At the DFT-HSE06 level, an Os-for-Si substitution in 4H-SiC (4H polytype, charge +1, spin 1/2, on the quasi-cubic site of Si, about Cs symmetry, nucleus: Os with 4 C at 1.95 to 1.98 Å, part of the defect and with the most spin) shows a N↑ − N↓ in the atom's Voronoi cell of 0.667 electrons, an integrated s spin density inside the atomic PAW sphere of 0.049 electrons, a spin-up minus spin-down p occupation in the atom's PAW sphere of 0.002 electrons, an atomic d spin population ρ$_d$ (PAW sphere) of 0.656 electrons and a f component of the site's PAW-sphere spin magnetisation of -0.004 electrons.
According to DFT-HSE06, the complex formed by a Zr-for-Hf substitution and a Nb-for-Hf substitution in monoclinic HfO$_2$ (P2$_1$/c) (charge 0, spin 1/2, about C1 symmetry, nucleus: Hf with 7 O at 2.05 to 2.25 Å, 3.45 Å from the atom with the most spin) has a N↑ − N↓ in the atom's Voronoi cell of 0.004 electrons and an atomic d spin population ρ$_d$ (PAW sphere) of 0.003 electrons.
According to r²SCAN on HSE06 geometries, the complex formed by Co at an interstitial site and a substitutional Ga impurity in c-Si (charge 0, spin 1, about C3v symmetry, nucleus: Si with 4 Si at 2.36 to 2.39 Å and 1 Co at 2.75 Å, 2.75 Å from the atom with the most spin, mean of 3 alike) has a N↑ − N↓ in the atom's Voronoi cell of -0.006 electrons.
According to PBEsol on HSE06 geometries, the complex formed by a Si-for-Y substitution and a N-for-O substitution in cubic Y$_2$O$_3$ (charge -1, spin 1/2, on the Y site with 6 O at a mean 2.28 Å, about C1 symmetry, nucleus: Y with 6 O at 2.22 to 2.78 Å, 3.89 Å from the atom with the most spin) (remark: this charge is never the stable one) has a N↑ − N↓ in the atom's Voronoi cell of 0.194 electrons.
At the r²SCAN on HSE06 geometries level, an Ag-for-Si substitution in zinc blende Si$_{0.5}$Ge$_{0.5}$ (an ordered alloy, charge -1, spin 1, about C3v symmetry, nucleus: Ge with 4 Si at 2.39 to 2.40 Å, 6.12 Å from the atom with the most spin, mean of 3 alike) (remark: the ground state is unsure) shows a N↑ − N↓ in the atom's Voronoi cell of 0.021 electrons.
At the r²SCAN on HSE06 geometries level, a Mn-for-Hf substitution in HfSiO$_4$ (I4$_1$/amd) (charge -2, spin 5/2, about D2d symmetry, nucleus: Si with 4 O at 1.60 to 1.64 Å, 3.0 Å from the atom with the most spin, mean of 2 alike) shows a N↑ − N↓ in the atom's Voronoi cell of 0.001 electrons.
At the DFT-HSE06 level, La on Zr's site next to Nb on Zr's site in monoclinic ZrO2 (P21/c) (charge -1, spin 1/2, about C1 symmetry, nucleus: Nb with 7 O at 1.98 to 2.29 Å, part of the defect and with the most spin) shows a N↑ − N↓ in the atom's Voronoi cell of 0.752 electrons, an integrated s spin density inside the atomic PAW sphere of 0.005 electrons, a spin-up minus spin-down p occupation in the atom's PAW sphere of 0.006 electrons and an atomic d spin population ρ$_d$ (PAW sphere) of 0.735 electrons.
According to DFT-HSE06, the complex formed by a Ti-for-Al substitution and a Sc-for-Al substitution in w-AlN (charge -1, spin 1, about Cs symmetry, nucleus: Sc with 4 N at 2.05 to 2.09 Å, part of the defect, 2.85 Å from the atom with the most spin) has a N↑ − N↓ in the atom's Voronoi cell of 0.197 electrons, an integrated s spin density inside the atomic PAW sphere of 0.002 electrons, a spin-up minus spin-down p occupation in the atom's PAW sphere of 0.013 electrons and an atomic d spin population ρ$_d$ (PAW sphere) of 0.154 electrons.
According to PBEsol on HSE06 geometries, the complex formed by an O vacancy and an Y-for-La substitution in hexagonal La$_2$O$_3$ (P$\bar{3}$m1) (charge -1, spin 1/2, on the O site with 6 La at a mean 2.73 Å, about C1 symmetry, nucleus: La with 7 O at 2.31 to 2.77 Å, 3.96 Å from the atom with the most spin) (remark: this charge is never the stable one; the defect's images may have set the spin's place) has a N↑ − N↓ in the atom's Voronoi cell of 0.009 electrons.